crystal & symmetry & case & theory & remark & result \\
\hline
monoclinic SrAgCrTe3(010) & P2_1/m & film thickness 8.4 Å & r²SCAN+rVV10 & - & ionization potential (IP) 4.70 eV \\
cubic ZnIn7 & Fm-3m & magnesium on the zinc site, 1 out of 4 & r2SCAN meta-GGA & doubtful & density of electronic states g(E) within roughly 0.4 eV on either side of the Fermi level 0.508 states/eV per atom \\
tetragonal TaNb14Mo & P4/mmm & neutral nitrogen in an interstitial position, 32-atom supercell & r2SCAN meta-GGA & - & density of electronic states g(E) within roughly 0.4 eV on either side of the Fermi level 1.080 states/eV per atom \\
rhombohedral Ti3Al2 & R-3m & hafnium on the titanium site (next to 7 Al and 7 Ti), 1 out of 21 & PBEsol+DMFT & - & largest screened d-shell local moment in the paramagnetic phase 0.349 μB; highest instantaneous on-site magnetic moment of the d electrons 1.685 μB \\
cubic YTiF6(001) & Fm-3m & film thickness 4.1 Å & r2SCAN meta-GGA & - & conduction band minimum below the vacuum level 3.25 eV \\
tetragonal Hf3Zn2(110) & P4/mmm & film thickness 9.1 Å & r²SCAN+SOC & - & density of electronic states g(E) within roughly 0.2 eV on either side of the Fermi level 0.891 states/eV per atom \\
orthorhombic GeSi6C & Pmm2 & neutral silicon vacancy (site 4 of 6), 32-atom simulation cell, with respect to the elemental phases & SCAN & doubtful: it includes the strain energy of another functional's geometry & ΔEf 2.86 eV \\
triclinic Sr2CrN3(001) & P-1 & film thickness 18.1 Å & r²SCAN+rVV10 & - & ionization potential (IP) 3.35 eV \\
HfTaC2 & P4/nmm & (100) surface, 9.6 Å film & optB88-vdW & - & calculated VBM–CBM gap 0.00 eV \\
scrutinyite (lead dioxide) & - & niobium on the lead site, Nb doping level: 25% & r2SCAN meta-GGA & - & unit-cell edge length a 5.091 Å; length of lattice vector b 5.932 Å; lattice constant c 5.393 Å; average distance from the dopant site to its 6 nearest neighbors 2.027 Å; relative change in volume per atom -1.031 % \\
NpCu2Ge2 & I4/mmm & Ag substituting for Cu, 1 in 10 & DFT-LDA & - & density of electronic states g(E) within roughly 0.4 eV on either side of the Fermi level 1.571 states/eV per atom; spin polarization P close to the Fermi level 83.12 %; total spin moment ms of the cell 19.35 μB; largest single-site spin moment (m_max) 3.528 μB \\
rhombohedral ScPdCuNi3 & R3m & - & r2SCAN meta-GGA & - & ΔHf -0.36 eV/atom \\
rhombohedral RaRhF6(11-20) & R-3m & film thickness 11.4 Å & HSE06 hybrid DFT & - & magnetic moment per atom 0.12 μB/atom \\
tetragonal palladium(II) oxychloride (Pd2OCl2) & I4_1/amd & nitrogen on the oxygen site, N doping level: 25% & B3PW91 & - & calculated widest band gap in the vicinity of the Fermi level 1.455 eV; total spin moment ms of the cell 1 μB; largest single-site spin moment (m_max) 0.163 μB \\
tetragonal Sc4TiIr5(110) & P4/mmm & film thickness 8.7 Å & HSEsol & - & density of electronic states g(E) within roughly 0.2 eV on either side of the Fermi level 0.491 states/eV per atom \\
monoclinic Sc8P2TeSeS4 & C2/m & - & PET-MAD-S 1.6 (machine-learned potential) & - & volume per atom 19.4 A^3/atom \\
tetragonal RbNa2SbO4(100) & I-42m & film thickness 14.9 Å & r2SCAN meta-GGA & - & conduction band minimum below the vacuum level 3.61 eV \\
Lu2Si2O7 & C2/m & Be substituting for Si, 1 in 6 & r²SCAN+D3(BJ) & - & total spin moment ms of the cell 2 μB; largest single-site spin moment (m_max) 0.578 μB \\
tetragonal Ti2PtGe2 & P4/mbm & - & r2SCAN meta-GGA & - & bulk modulus K 162 GPa \\
α-quartz silica & P3_221 & beryllium on the silicon site, 1 out of 9 & DFT (PBEsol) & - & total spin moment ms of the cell 2 μB; largest single-site spin moment (m_max) 0.362 μB \\
hexagonal FeCo4Pt(10-10) & P6/mmm & film thickness 6.9 Å & DFT (PBEsol) & - & calculated VBM–CBM gap 0.00 eV \\
rhombohedral HfTi2C2 & R-3m & - & SevenNet-l3i5 (machine-learned potential) & - & min. optical phonon freq. at Γ (imag. as negative) 156.9 1/cm \\
trigonal HfZrVS6 & P312 & freestanding sheet, 1-layer-thick film & rVV10 & - & cleavage energy 0.41 J/m^2 \\
CsCl-type MnPd & - & iridium on the palladium site, 1 out of 16 & r²SCAN+rVV10 & - & density of electronic states g(E) within roughly 0.4 eV on either side of the Fermi level 0.438 states/eV per atom; total spin moment ms of the cell 0.000 μB; largest single-site spin moment (m_max) 4.249 μB \\
Y2Pd3CuGa4 & P-4m2 & neutral Pd vacancy (5-fold site), 30-atom cell & r2SCAN meta-GGA & - & density of electronic states g(E) within roughly 0.4 eV on either side of the Fermi level 0.533 states/eV per atom \\
hexagonal WMoGe2(11-20) & P-6m2 & film thickness 11.1 Å & optB88-vdW & doubtful: it includes the strain energy of another functional's geometry & surface formation energy 1.99 J/m^2 \\
In5AlAsP3Sb2 & Pm & - & SG4 & - & volume per atom 27.8 A^3/atom \\
NiAs-type aluminum phosphide & - & - & DFT (PBEsol) & - & density of electronic states g(E) within roughly 0.4 eV on either side of the Fermi level 0.195 states/eV per atom \\
Hf2Ge & I4/mcm & Au substituting for Ge, 1 in 8 & r2SCAN meta-GGA & - & density of electronic states g(E) within roughly 0.4 eV on either side of the Fermi level 0.553 states/eV per atom \\
ScHfIrCu & F-43m & (110) surface, 4.5 Å film & r2SCAN meta-GGA & - & density of electronic states g(E) within roughly 0.2 eV on either side of the Fermi level 0.904 states/eV per atom \\
rhombohedral ScV2AlO6 & R3 & neutral oxygen vacancy (site 2 of 2), 40-atom supercell & HISS & - & total spin moment ms of the cell 16 μB; largest single-site spin moment (m_max) 1.696 μB \\
HfZrTi4N6 & P3m1 & - & HISS & - & density of electronic states g(E) within roughly 0.4 eV on either side of the Fermi level 0.299 states/eV per atom \\